Computed values

crystal & symmetry & case & functional & remark & result \\
\hline
AlClI(ads) → AlI(ads) + Cl(ads) on CoAl(110) with mixed Al/Co termination & - & - & rev-vdW-DF2 & this method missed its lab check; a bond is so stretched that an adsorbate may be little more than its pieces; the barrier may be far too high, as the path may not begin at the reactant's lowest pose & reaction barrier measured from the adsorbed reactant 1.00 eV \\
undercoordinated Si site (three O neighbors, one dangling bond) to which Cl has been added near the boundary between SiO$_2$ and the polar planes of 4H-SiC & - & 4.6 Å into the amorphous SiO$_2$ from interface 1, the Si face (0001) of 4H-SiC against SiO$_2$ & r2SCAN & one site in one model; the site was built around H, so may be tight; a lower structure may be missing; not checked against measurements & dissociation energy for release of a free Cl atom, defect charge q = 0 in both initial and final states 4.78 eV; Cl binding energy E$_b$ (vs. free atom, positive = bound, E$_F$ at the 4H-SiC VBM) 3.29 eV; Cl binding energy relative to the gas-phase atom (positive when bound, E$_F$ midway between the VBM and CBM of 4H-SiC) 4.59 eV; E$_b$ vs. free Cl atom (E$_F$ = E$_c$ of 4H-SiC, > 0 if bound) 4.78 eV \\
gaseous InCl2(OCH2CF3) & - & - & PBE0-D3(BJ) & - & dipole moment μ 1.69 D; E$_{HOMO}$ -8.76 eV; calculated HOMO/LUMO gap, ΔE$_H$-L 6.23 eV; E$_{ZPVE}$ 129.5 kJ/mol; standard molar entropy S°_m(298 K) 447 J/(mol K); harmonic frequency of the strongest IR band 1161 cm⁻¹ \\
Ru(cymene)(chd) adsorbed on Ru(0001) precovered with 5.0 H per nm² & - & 1.59 nm² cell, chd: 1,3-cyclohexadiene, cymene: p-cymene & rev-vdW-DF2 & this method missed its lab check on clean surfaces; the search may have missed a lower arrangement of the layer & adsorption energy E$_{ads}$ (negative = bound) -1.72 eV; adsorption energy penalty vs. the clean surface (positive = weaker binding) 0.12 eV \\
gas-phase dissociation AlCl2(NSi2H6)⁺ → AlCl2 + NSi2H6⁺ (rearranged) & - & - & ωB97M-V//ωB97X-D3(BJ) & not checked against measurements & 0 K dissociation energy 1.12 eV \\
amorphous HfO2 with 6.7 OH per nm² & - & reaction [C6H6N]* + HfCl4 → Cl* + [C6H6N]HfCl3 at a full inhibitor layer of aniline (bound by aniline + OH* → C6H6N* + H2O; 4.2 per nm²), 1.19 nm² cell, gas at 10 Pa & transition-state theory on optB88-vdW//r²SCAN+rVV10 & not checked against measurements; from a constrained structure, not a true saddle; one patch of a glass that a learned potential made; with estimated vibrations & log10 of the net rate per site in s⁻¹ at 150 °C, ignoring competing reactions -8.3; log10 of the net rate per site in s⁻¹ at 250 °C, ignoring competing reactions -7.2; log10 of the net rate per site in s⁻¹ at 350 °C, ignoring competing reactions -6.3 \\
Si(110)/SiO$_2$ interface & - & Si dangling bond (backed by three Si, a centre of the Pb family) near the interface, 0.9 Å into the Si from interface 1, total charge 0, reaction: Si• + HCl → Si-Cl + H & r²SCAN+rVV10 + transition-state theory with a kT/h prefactor & one path at one site in one model; the released atom ends up bonded, not free; not checked against measurements & common logarithm of the zero-point-corrected back-reaction rate in s⁻¹ at 125 °C -0.1; common logarithm of the zero-point-corrected back-reaction rate in s⁻¹ at 400 °C 5.5 \\
α-cristobalite SiO2(101) with 4.9 NH2 per nm² & - & band of the wag of CH2 bonded to C and N (mixed with the umbrella of CH3 bonded to C; 3 modes per cell) at the reacting site after the step N-H* + Hf(NEtMe)4 → N-Hf(NEtMe)3* + HNEtMe, 1.6 nm² cell & PBEsol & not checked against measurements; one of several forms of this termination; the product may have lower forms & IR intensity per cell with the field normal to the surface 5.5 km/mol \\
a-TiO$_2$ with a surface OH coverage of 4.1 per nm² & - & reaction O-[C3H9Si]* + MoCl5 → O-MoCl4* + [C3H9Si]Cl at a full inhibitor layer of (dimethylamino)trimethylsilane (bound by SiMe3(NMe2) + H* → SiC3H9* + C2H7N; 3.4 per nm²), less one molecule per cell,, surface cell area 1.46 nm², p = 10 Pa & transition-state theory on rev-vdW-DF2//r²SCAN+rVV10 & not checked against measurements; from a constrained structure, not a true saddle; one patch of a glass that a learned potential made; the true top may be higher; with estimated vibrations & activation energy for reaction out of the adsorbed state from the Arrhenius equation at 400 °C 0.25 eV; log10 of the rate constant from the adsorbed state in s⁻¹ at 400 °C 11.3; log10(k$_{rev}$/s⁻¹) at 400 °C 9.5; log10 of the reactive sticking coefficient at 400 °C -2.4 \\
non-crystalline In–Ga–Zn oxide with [In]:[Ga]:[Zn] = 3:1:1 & - & O atom (bonded to 1 In, 1 Ga and 2 Zn; 2.74 Å from the defect) at interstitial H (charge -1; as H on metal; nearest metals In at 1.9 Å, In at 1.9 Å, Ga at 2.7 Å, Zn at 3.0 Å and Zn at 3.0 Å) & r2SCAN & not checked against measurements; a learned potential made the glass; usually not the lowest form at this charge; includes a lasting rearrangement of the glass; without the cell's charged background, about 0.2 eV higher per unit of positive charge; with the core hole its sign may differ & ΔE$_B$(O 1s, initial state) with respect to the pristine-film O average -0.10 eV; initial-state oxygen 1s core-electron binding energy minus that of the same atom without the defect -0.03 eV \\
gaseous Al(CH3O)I2 & - & 10 Pa in 100 Pa of N2 & unimolecular rate theory on r²SCAN-D4//PBE0-D3(BJ) & the same calculation in ωB97M-V missed its lab check on main-group rates & log10(k$_{tot}$/s⁻¹) for one-step unimolecular decomposition at 100 °C -13.7; log10(k$_{tot}$/s⁻¹) for one-step unimolecular decomposition at 200 °C -7.4; log10(k$_{tot}$/s⁻¹) for one-step unimolecular decomposition at 300 °C -3.7; log10(k$_{tot}$/s⁻¹) for one-step unimolecular decomposition at 400 °C -1.2; temperature at which the total single-step unimolecular decomposition rate constant reaches 0.01 s⁻¹ 365 °C \\
LuPdAl & No. 189 & r2SCAN-optimized geometry & HSE06 + Boltzmann transport with a constant mean free path & the same calculation in r2SCAN missed its lab check; so anisotropic that a polycrystal's value can lie far from the mean & normal Hall coefficient at 295 K (low field along a, negative for n-type conduction) 0.663 ×10⁻¹⁰ m³/C; R$_H$ (ordinary, B → 0, B ∥ c, T = 295 K, negative if electron-like) 0.691 ×10⁻¹⁰ m³/C; ordinary R$_H$ at 295 K (low-field limit, directional average, negative if electron-like) 0.672 ×10⁻¹⁰ m³/C \\
GaMe3 adsorbed on bare β-Ga2O3(010) & - & coverage 0.73 per nm², reacted: split into GaC2H6 (on O) and CH3 (on Ga), 1 Ga-C bond opened & r²SCAN+rVV10 & not checked against measurements; the surface is metastable, as it has a lower form; other products may be lower & energy of reactive adsorption from the gas phase, negative for exothermic adsorption -3.57 eV \\
interstitial H$_2$ molecule in a-GaZnO with Ga:Zn = 5:1 & - & ε$_F$ at the CBM, chemical potential taken from H$_2$ gas & HSE06 & a learned potential made the glass; not checked against measurements & σ(E$_{form}$) over void-adjacent sites (intact H$_2$, q = 0) 0.13 eV \\
clean Cu(111) & - & etch step CH3Cl(g) → CH3 (on 3 Cu) + Cl (on 3 Cu) (CH3Cl breaking its C-Cl bond), surface area of 0.88 nm² per cell & transition-state theory on r²SCAN+rVV10 & not checked against measurements & log10(rate/s⁻¹) per free site, from the gas at 1 Torr and 25 °C -0.7; log10(rate/s⁻¹) per free site, from the gas at 1 Torr and 250 °C 1.1; log10(rate/s⁻¹) per free site, from the gas at 1 Torr and 600 °C 2.4; log10 of the rate constant (s⁻¹) from the adsorbed state at 25 °C 2.5; log10 of the rate constant (s⁻¹) from the adsorbed state at 250 °C 7.2; log10 of the rate constant (s⁻¹) from the adsorbed state at 600 °C 9.7 \\
low-density amorphous InGaZnO$_4$ (5.53 g/cm³) & - & O atom (neighbours Ga at 1.83 Å (which has 4 O), Zn at 1.88 Å (4 O), Zn at 1.92 Å (3 O); 2.6 Å from the defect) at interstitial H (charge 0; as H on metal; nearest metals Zn at 1.7 Å, Zn at 1.8 Å, Ga at 3.1 Å, Zn at 3.4 Å and Ga at 3.6 Å) & LAK on r²SCAN geometries & a learned potential made the glass; the structure isn't a minimum in HSE06; this form is never the stable one in HSE06 & ¹⁷O isotropic hyperfine coupling constant -27.9 MHz; ¹⁷O hyperfine principal value (smallest in magnitude) -13.6 MHz; intermediate-magnitude principal value of the ¹⁷O hyperfine tensor -13.8 MHz; oxygen-17 principal hyperfine parameter A of largest magnitude -56.3 MHz \\
F on O's site in amorphous In-Ga-Zn oxide (In:Ga:Zn = 2:1:2) & - & at an O site originally bonded to Zn at 1.88 Å, Ga at 2.07 Å, In at 2.16 Å, In at 2.34 Å, Fermi level at the conduction band minimum, against ½F2 and ½O2 & DD-PBE0 & a learned potential made the glass; not checked against measurements; one site in one model & energy required to form the defect in charge state +1 -0.72 eV; energy required to form the defect in charge state -1 -0.29 eV \\
co-substituted orthorhombic Hf$_{0.5}$Zr$_{0.5}$O$_2$ (space group Pbcn, No. 60) with 6.25% Ta occupancy of the cation sites and 3.12% N occupancy of the anion sites & - & unstressed, disorder represented by a single Hf$_{15}$Zr$_{15}$Ta$_2$O$_{62}$N$_2$ quasirandom cell & r²SCAN+rVV10 & - & average Bader charge of Ta 2.92 e; average Bader charge of Hf 2.73 e; average Bader charge of Zr 2.70 e; average Bader charge of O -1.36 e; average Bader charge of N -1.62 e \\
5-layer stack of WS2 in AbA BcB AbA BcB CbC stacking & - & bottom-up stacking notation, uppercase anions & rev-vdW-DF2 & not checked against measurements & cell parameter a (kept at the isolated-layer value) 3.170 Å; interlayer binding energy per van der Waals gap 22.63 meV Å⁻²; Δφ (electrostatic potential in vacuum, above minus below) -61.1 mV; 2D electric polarization along the upward surface normal -0.541 pC/m \\
SiH$_3$(NiPr$_2$) adsorbed on OH-terminated 4H-SiC(0001), with one OH on each top Si atom & - & associative (non-dissociative) adsorption at 1.02 nm⁻² & r²SCAN+rVV10 & an idealized termination & shortest intermolecular-type (nonbonded) H···H distance, adsorbed species to surface 2.11 Å \\
the reaction SiH2F2* → SiH2F* + F* on Ni/Si-terminated NiSi(111) & - & - & harmonic transition-state theory on RPBE//rev-vdW-DF2 & - & base-10 logarithm of the per-site reverse rate constant in s⁻¹ at 300 °C and unit coverages -2.4; log10 of the probability of reaction per surface impingement from the gas at 300 °C -11.5 \\
extra H atom at an interstitial site near the amorphous Al$_2$O$_3$/amorphous In$_3$GaZn$_2$O$_8$ interface & - & depth of 0.2 Å in amorphous Al$_2$O$_3$ from interface 2, 1 O neighbor(s) in charge state +1, 1 Ga neighbor(s) in charge state -1 & TASK & one site in one model; a metastable level in HSE06; the H stays a proton, with its electrons on the stack's own atoms; the same calculation in HSE06 missed its lab check & Fermi level above the amorphous In$_3$GaZn$_2$O$_8$ VBM at which charge states 0 and -1 have equal formation energy 1.31 eV \\
La,Y-codoped polar orthorhombic (Pca2_1) HfO$_2$ with La on 6.25% and Y on 6.25% of the cation sites and compensating vacancies on 3.12% of the O sites & - & cell relaxed to zero stress, single Hf$_{28}$La$_2$Y$_2$O$_{62}$ SQS, all units switched together via the tetragonal structure & r²SCAN+rVV10 & includes an atom's hop to another site; the tetragonal structure is distorted & volume per cation at the transition state 33.89 Å³; calculated bandgap energy (at the transition state) 4.54 eV \\
Ir & No. 225 & Sb_Ir at the (111) intrinsic stacking fault & r2SCAN & not checked against measurements & segregation energy at the site closest to the fault plane (negative = bound) -0.273 eV \\
clean RuAl(110) & - & C atom (bonded to 3 H and N; one of 2 alike) of intact adsorbed SiMe3(NMe2), coverage 1.00 × 10¹⁴ cm⁻² & PBEsol ΔSCF on r²SCAN+rVV10 geometries & not checked against measurements & C 1s core-electron binding energy shift (ΔCEBE) from C with 3 H and one N as bonded neighbours in an isolated DMATMS molecule, adsorbate-free work function added -0.72 eV \\
a free-standing (10-10) film of 6 cation layers cut from wurtzite (P63mc) ZnO & - & 2×1 cell, with 2 NH3 taken up on each face per 34 Å² cell & r²SCAN+rVV10 & the same calculation in HSE06 missed its lab check; sensitive to the arrangement of H; the k-mesh can miss a band edge & ionization energy from the bulk VBM averaged over both surfaces 4.54 eV \\
PdSi & No. 62 & off-center N on the Si site & r2SCAN & not checked against measurements & formation energy relative to the most stable N site in the extreme Pd-rich limit, where a native defect has zero formation energy 0.34 eV; formation energy relative to the most stable N site in the extreme Si-rich limit, where a native defect has zero formation energy 3.36 eV; formation energy relative to the most stable N site, at the midpoint of the chemical potential range 1.85 eV \\
GaAs & No. 216 & ordered Zn-for-Ga substitution (1 per 8 Ga sites), charge-neutral Ga$_7$ZnAs$_8$ cell with F-43m symmetry, sheared on the (111) plane in the [11-2] direction, remaining stresses relaxed to zero & r2SCAN & - & energy increase ΔE relative to the unsheared crystal at 21% shear strain 81.5 meV per atom; energy increase ΔE relative to the unsheared crystal at 24.5% shear strain 107.7 meV per atom; energy increase ΔE relative to the unsheared crystal at 28% shear strain 136.0 meV per atom; energy increase ΔE relative to the unsheared crystal at 31.5% shear strain 166.0 meV per atom; energy increase ΔE relative to the unsheared crystal at 35% shear strain 197.3 meV per atom; energy increase ΔE relative to the unsheared crystal at 38.5% shear strain 229.0 meV per atom \\
InP & - & point defect Bi$_\text{P}$, neutral, defect concentration 1 × 10²⁰ cm⁻³ & PBEsol (partly with r²SCAN force constants) + T-matrix and Boltzmann transport & the same calculation in r2SCAN missed its lab check & lattice thermal conductivity at room temperature with defect scattering from the mass difference only 20.1 W/m·K; κ$_{lat}$ at room temperature with the defect modeled as a pure force-constant perturbation 28.3 W/m·K \\
antiferrodistortive SrTiO$_3$ & - & point defect Va$_\text{O}$, charge +2, on the O site with 2 Ti at 1.96 Å and 4 Sr at 2.76 Å, atom: O with 2 Ti at 1.78 to 2.08 Å and 4 Sr at 2.78 to 2.83 Å, 3.9 Å from the defect & HSE06 ΔSCF on r²SCAN geometries & such values missed their lab check & oxygen 1s core-electron binding energy minus its value at the same site in the defect-free lattice 0.84 eV; O 1s core-level binding energy shift relative to the average over O sites in the perfect crystal 0.85 eV \\
a-Ta$_2$O$_5$ with a surface OH coverage of 4.7 per nm² & - & reaction [C4H12NSi]* + Ru(tmm)(CO)3 → [C4H12NSi]Ru(tmm)(CO)2* + CO (Ru(tmm)(CO)3 = tricarbonyl(trimethylenemethane)ruthenium) at a full inhibitor layer of bis(dimethylamino)dimethylsilane (bound by SiMe2(NMe2)2 + H* → SiC4H12N* + C2H7N; 3.1 per nm²), less one molecule per cell,, surface cell area 1.27 nm², p = 10 Pa & transition-state theory on rev-vdW-DF2//r²SCAN+rVV10 & not checked against measurements; an unconfirmed saddle; one patch of a glass that a learned potential made; the slab has a lower form; with estimated vibrations & log10 of the rate constant from the adsorbed state in s⁻¹ at 250 °C -4.7 \\
a 3-atom Co cluster on bare β-Si3N4(0001) & - & lowest heaped or upright form & r²SCAN+rVV10 & the surface is metastable, as it has a lower form & r$_{min}$(Co-Co) within the cluster 2.15 Å; shortest distance to a surface N atom 1.95 Å; net Bader charge of the cluster 1.04 e; Σm_Hirshfeld over the cluster atoms (spin only) 7.0 Bohr magnetons; adhesion energy relative to the free cluster frozen in its supported geometry (positive = bound) 6.38 eV \\